Calculations on C incorporated on the O sublattice (C_O) in m-HfO2 (charge -2, at a 4-fold site of O, C1 symmetry, atom: the defect's C, with 4 Hf as neighbours) with DFT (r2SCAN) yield an on-site force constant (stiffest axis, with all other atoms held) of 29.0 eV/Å², an on-site force constant (middle axis, with all other atoms held) of 21.3 eV/Å² and an on-site force constant (softest axis, with all other atoms held) of 19.0 eV/Å².